## OH-terminated amorphous Ta2O5 (4.7 OH nm⁻²), HfCl4 adsorbed on a full inhibitor layer of butylphosphonic acid (bound by BuPO3H2 + OH* → PC4H10O3* + H2O; 4.7 per nm²), less one molecule per cell,, simulation cell cross-section 1.27 nm²
r2SCAN+rVV10 results
remark: one patch of a glass that a learned potential made; the reference layer relaxed to a lower form; the slab has a lower form
shortest distance from the molecule's Cl to an inhibitor's H: 2.09 Å
shortest distance from the molecule's Hf to an inhibitor's O: 2.04 Å
height of the precursor's Hf above the undisturbed layer's top heavy atom: -1.7 Å
net Bader charge of the adsorbed molecule: -0.08 e

## clean (110) surface of tungsten, MoCl5 adsorbed on a full inhibitor layer of 1-hexyne (bound by BuCCH → C6H9* + ½ H2; 5.4 per nm²), less one molecule per cell,, simulation cell cross-section 1.48 nm²
r2SCAN+rVV10 results
remark: the adsorbed precursor is ionized, so this holds only at about one per cell
shortest distance from the molecule's Cl to an inhibitor's H: 2.70 Å
height of the precursor's Mo above the undisturbed layer's top heavy atom: 0.9 Å
net Bader charge of the adsorbed molecule: -0.62 e

## amorphous Si3N4 surface with 4.3 NH2 nm⁻² and 4.3 NH nm⁻², MoCl5 adsorbed on a full inhibitor layer of benzoic acid (bound by PhCOOH + NH2* → C7H5O2* + NH3; 4.3 per nm²), simulation cell cross-section 1.16 nm²
r2SCAN+rVV10 results
remark: one patch of a glass that a learned potential made; the slab has a lower form
shortest distance from the molecule's Cl to an inhibitor's H: 2.84 Å
height of the precursor's Mo above the undisturbed layer's top heavy atom: 2.0 Å
net Bader charge of the adsorbed molecule: -0.27 e

## OH-terminated amorphous SiO2 (4.1 OH nm⁻²), HfCl4 adsorbed on a full inhibitor layer of butyltrihydroxysilane (bound by Si(nBu)(OH)3 + H* → SiC4H11O2* + H2O; 2.8 per nm²), less one molecule per cell,, simulation cell cross-section 1.45 nm²
r2SCAN+rVV10 results
remark: one patch of a glass that a learned potential made; the slab has a lower form
shortest distance from the molecule's Cl to an inhibitor's H: 2.14 Å
shortest distance from the molecule's Hf to the surface's O: 2.30 Å
shortest distance from the molecule's Hf to an inhibitor's O: 2.27 Å
height of the precursor's Hf above the undisturbed layer's top heavy atom: -2.4 Å
net Bader charge of the adsorbed molecule: -0.05 e

## clean (110) surface of molybdenum, MoCl5 adsorbed on a full inhibitor layer of imidazole (bound by imidazole → C3H3N2* + ½ H2; 5.9 per nm²), less one molecule per cell,, simulation cell cross-section 1.54 nm²
r2SCAN+rVV10 results
remark: the adsorbed precursor is ionized, so this holds only at about one per cell
shortest distance from the molecule's Cl to an inhibitor's H: 2.17 Å
height of the precursor's Mo above the undisturbed layer's top heavy atom: 1.5 Å
net Bader charge of the adsorbed molecule: -1.70 e

## H/Si(100)-(2×1) at one H per dimer atom, MoCl5 adsorbed on a full inhibitor layer of butylphosphonic acid (bound by BuPO3H2 + H* → PC4H10O3* + H2; 5.1 per nm²), less one molecule per cell,, simulation cell cross-section 1.18 nm²
r2SCAN+rVV10 results
shortest distance from the molecule's Cl to an inhibitor's H: 2.59 Å
height of the precursor's Mo above the undisturbed layer's top heavy atom: 1.0 Å